CoPdRh2O6 [Cmmm] / r2SCAN+U / occupation n_3d per Co atom: 7.2 / occupied Co 3d band center relative to the Fermi level: -3.53 eV / occupation n_4d per Pd atom: 8.3 / occupied Pd 4d band center relative to the Fermi level: -2.88 eV / occupation n_4d per Rh atom: 7.0 / occupied Rh 4d band center relative to the Fermi level: -2.97 eV
Bi2CaO6Te [R3, #146] / r²SCAN / occupation n_5p per Te atom: 1.9 / band center ε_5p − E_VBM of occupied Te states: -5.06 eV / occupation n_2p per O atom: 5.1 / band center ε_2p − E_VBM of occupied O states: -3.02 eV
GeO28S8Sr2 [P21/c, #14] / r²SCAN / occupation n_4s per Ge atom: 0.6 / band center ε_4s − E_VBM of occupied Ge states: -11.02 eV / occupation n_4p per Ge atom: 1.1 / band center ε_4p − E_VBM of occupied Ge states: -8.15 eV / occupation n_3p per S atom: 1.3 / band center ε_3p − E_VBM of occupied S states: -6.70 eV
B2O6W [C2/m, #12] / r2SCAN+rVV10 / occupation n_5d per W atom: 3.1 / band center ε_5d − E_VBM of occupied W states: -5.44 eV / occupation n_2p per B atom: 1.0 / band center ε_2p − E_VBM of occupied B states: -5.22 eV / occupation n_2p per O atom: 4.9 / band center ε_2p − E_VBM of occupied O states: -3.54 eV
MnO6PdTe [P-31c, #163] / r2SCAN+U / occupation n_3d per Mn atom: 5.1 / band center ε_3d − E_VBM of occupied Mn states: -2.21 eV / occupation n_4d per Pd atom: 7.9 / band center ε_4d − E_VBM of occupied Pd states: -4.13 eV / occupation n_5s per Te atom: 0.7 / band center ε_5s − E_VBM of occupied Te states: -10.18 eV
BaO3Sn2 [C2, #5] / r²SCAN / occupation n_5p per Ba atom: 5.9 / band center ε_5p − E_VBM of occupied Ba states: -11.81 eV / occupation n_5s per Sn atom: 1.4 / band center ε_5s − E_VBM of occupied Sn states: -4.67 eV / occupation n_5p per Sn atom: 1.4 / band center ε_5p − E_VBM of occupied Sn states: -2.70 eV
CuLaSSe2Sr [Cmcm, #63] / r2SCAN+rVV10 / occupation n_5d per La atom: 1.9 / occupation n_4f per La atom: 0.2 / band center ε_4f − E_VBM of occupied La states: -1.41 eV / occupation n_3d per Cu atom: 9.8 / band center ε_3d − E_VBM of occupied Cu states: -1.65 eV / occupation n_4p per Se atom: 4.9
Cs3BiF7 [Cm] / r²SCAN / occupation n_2p per F atom: 5.7 / band center ε_2p − E_VBM of occupied F states: -2.95 eV
As12Eu11Zn6 [C2/m, #12] / r2SCAN+rVV10 / occupation n_5d per Eu atom: 1.7 / occupation n_4f per Eu atom: 6.9 / occupied Eu 4f band center relative to the Fermi level: -0.38 eV / occupation n_3d per Zn atom: 10 / occupied Zn 3d band center relative to the Fermi level: -8.08 eV / occupation n_4s per As atom: 1.5
Au3Zn5 [C2/m, #12] / r²SCAN / occupation n_5d per Au atom: 9.8 / occupied Au 5d band center relative to the Fermi level: -5.41 eV / occupation n_3d per Zn atom: 10 / occupied Zn 3d band center relative to the Fermi level: -7.89 eV
Ga4ScZr [Imm2, #44] / r²SCAN / occupation n_3d per Sc atom: 1.9 / occupied Sc 3d band center relative to the Fermi level: -1.66 eV / occupation n_4d per Zr atom: 3.2 / occupied Zr 4d band center relative to the Fermi level: -1.90 eV / occupation n_4s per Ga atom: 1.0 / occupied Ga 4s band center relative to the Fermi level: -7.19 eV
Pt2SiTm [Pnma, #62] / r²SCAN / occupation n_5d per Tm atom: 2.1 / occupied Tm 5d band center relative to the Fermi level: -3.40 eV / occupation n_5d per Pt atom: 9.0 / occupied Pt 5d band center relative to the Fermi level: -4.01 eV / occupation n_3p per Si atom: 2.9 / occupied Si 3p band center relative to the Fermi level: -4.56 eV
CuPt-ordered In0.5Ga0.5P / r²SCAN / occupation n_5s per In atom: 1.0 / band center ε_5s − E_VBM of occupied In states: -6.21 eV / occupation n_5p per In atom: 1.7 / occupation n_4s per Ga atom: 1.0 / band center ε_4s − E_VBM of occupied Ga states: -7.14 eV / occupation n_4p per Ga atom: 1.8
CuGeTeO6 [C2/c] / r2SCAN+U / occupation n_3d per Cu atom: 9.1 / band center ε_3d − E_VBM of occupied Cu states: -3.24 eV / occupation n_4s per Ge atom: 0.6 / band center ε_4s − E_VBM of occupied Ge states: -7.71 eV / occupation n_4p per Ge atom: 0.9 / band center ε_4p − E_VBM of occupied Ge states: -4.65 eV
Ga4Ge3PdSr2 [P-4m2, #115] / r²SCAN / occupation n_4d per Pd atom: 9.4 / occupied Pd 4d band center relative to the Fermi level: -3.11 eV / occupation n_4s per Ga atom: 1.2 / occupied Ga 4s band center relative to the Fermi level: -6.54 eV / occupation n_4p per Ga atom: 2.2 / occupied Ga 4p band center relative to the Fermi level: -3.89 eV
C3H5KN2O5 [Pnnm, #58] / r2SCAN+rVV10 / occupation n_2p per N atom: 4.0 / band center ε_2p − E_VBM of occupied N states: -5.29 eV / occupation n_1s per H atom: 0.4 / band center ε_1s − E_VBM of occupied H states: -7.30 eV